DFT results

linear response in LDA gives Bi1 Te3 Y4 [Pm-3m] a maximum Stoner product Iχ_0 of 0.33.